{"compound": "layered hexagonal (held flat) AlN with Ca on 8.33% of the cation sites and Zr on 8.33% of the cation sites", "system": "clamped to the wurtzite phase's (0001) plane at +3% biaxial strain, one quasi-random Al40Ca4Zr4N48 cell", "method": "r²SCAN+rVV10", "effective coordination number of Al": 4.0, "mean bond length of Al [Å]": 1.911, "effective coordination number of Ca": 4.8, "mean bond length of Ca [Å]": 2.203, "effective coordination number of Zr": 4.6, "mean bond length of Zr [Å]": 2.081}
{"compound": "rs-AlN with 16.7 cation% Mg and 16.7 cation% Ge", "system": "stress-free, one quasi-random Al32Mg8Ge8N48 cell", "method": "r²SCAN+rVV10", "effective coordination number of Al": 5.9, "mean bond length of Al [Å]": 2.035, "effective coordination number of Ge": 5.9, "mean bond length of Ge [Å]": 2.012, "effective coordination number of Mg": 5.9, "mean bond length of Mg [Å]": 2.117}
{"compound": "monoclinic (P21/c) HfO2 with Al on 9.38% of the cation sites and V on 9.38% of the cation sites", "system": "stress-free, one quasi-random Hf26Al3V3O64 cell", "method": "r²SCAN+rVV10", "effective coordination number of Al": 5.1, "mean bond length of Al [Å]": 1.893, "effective coordination number of Hf": 6.4, "mean bond length of Hf [Å]": 2.108, "effective coordination number of V": 4.4, "mean bond length of V [Å]": 1.805}
{"compound": "layered hexagonal (held flat) AlN with Mg on 16.7% of the cation sites and Hf on 16.7% of the cation sites", "system": "clamped to the wurtzite phase's (0001) plane at -3% biaxial strain, one quasi-random Al32Mg8Hf8N48 cell", "method": "r²SCAN+rVV10", "effective coordination number of Al": 3.2, "mean bond length of Al [Å]": 1.784, "effective coordination number of Mg": 3.4, "mean bond length of Mg [Å]": 1.923, "effective coordination number of Hf": 4.0, "mean bond length of Hf [Å]": 1.992}
{"compound": "planar-constrained hexagonal h-AlN with 4.17% of the cations replaced by Ga and 4.17% by Lu", "system": "stress-free, one quasi-random Al44Ga2Lu2N48 cell", "method": "r²SCAN+rVV10", "effective coordination number of Al": 4.6, "mean bond length of Al [Å]": 1.950, "effective coordination number of Ga": 4.7, "mean bond length of Ga [Å]": 2.004, "effective coordination number of Lu": 4.9, "mean bond length of Lu [Å]": 2.147}
{"compound": "planar-constrained hexagonal h-Al₀.₆₇Sc₀.₃₃N with 2.08% of the cations replaced by Ca and 2.08% by Si", "system": "stress-free, one quasi-random Al30Sc16SiCaN48 cell", "method": "r²SCAN+rVV10", "effective coordination number of Al": 4.6, "mean bond length of Al [Å]": 1.978, "effective coordination number of Sc": 4.8, "mean bond length of Sc [Å]": 2.112, "effective coordination number of Ca": 4.9, "mean bond length of Ca [Å]": 2.254}
{"compound": "rock salt Al0.75Sc0.25N with As on 4.17% of the anion sites", "system": "stress-free, one quasi-random Al36Sc12N46As2 cell", "method": "r²SCAN+rVV10", "effective coordination number of Al": 5.4, "mean bond length of Al [Å]": 2.054, "effective coordination number of Sc": 5.9, "mean bond length of Sc [Å]": 2.179, "effective coordination number of N": 5.6, "mean bond length of N [Å]": 2.077}
{"compound": "As-doped layered hexagonal Al₀.₇₅Sc₀.₂₅N, held flat, with As on 8.33% of anion sites", "system": "stress-free, one quasi-random Al36Sc12N44As4 cell", "method": "r²SCAN+rVV10", "effective coordination number of Al": 3.8, "mean bond length of Al [Å]": 1.946, "effective coordination number of Sc": 4.3, "mean bond length of Sc [Å]": 2.135, "effective coordination number of N": 4.0, "mean bond length of N [Å]": 1.977}
{"compound": "rock-salt MgO with 2 Al in place of Mg and 2 N in place of O in a 16 f.u. cell", "system": "lowest arrangement found, stress-free, space group Fmmm", "method": "r²SCAN+rVV10", "remark": "not checked against measurements", "effective coordination number of Al": 5.8, "largest displacement of Al from its ideal site [Å]": 0.11, "largest displacement of N from its ideal site [Å]": 0.10, "largest displacement of O from its ideal site [Å]": 0.09}